First-principles data

## TaPt2Ni (space group I-4m2)
r²SCAN results
volume: 15 Å³ per atom

## NbWSSe3 (space group P3m1)
GFN1-xTB (tight binding) results
volume: 18 Å³ per atom

## Ag3BiSe4 (space group I-42m)
GGA-PBEsol results
volume: 27 Å³ per atom

## IrRh2Al3 (space group Cmmm)
PET-OMat-S (machine-learned potential) results
volume: 14 Å³ per atom

## SrFe2O6 (space group P-31m)
GGA-PBEsol results
remark: not the ground state
volume: 12 Å³ per atom

## BaMg2Zn2 (space group I4/mmm)
r²SCAN results
volume: 26 Å³ per atom

## NaAgCdS2 (space group P3m1)
AM05 results
volume: 22 Å³ per atom

## V2Al (space group Cmcm), +3% biaxial strain in the (010) plane
r2SCAN+D3(BJ)-ATM results
volume: 14 Å³ per atom

## In2Ga2PSb3 (space group P3m1), +1.6% uniaxial strain along [0001]
PET-OMAD-S (machine-learned potential) results
volume: 29 Å³ per atom

## ordered Sn0.5Ge0.25Si0.25 (space group R3m)
r²SCAN results
volume: 28 Å³ per atom

## ordered Cd0.75Mg0.25S0.25Se0.75 (space group Pm)
LDA results
volume: 26 Å³ per atom

## NaAlVO4 (space group I-4)
TM results
volume: 14 Å³ per atom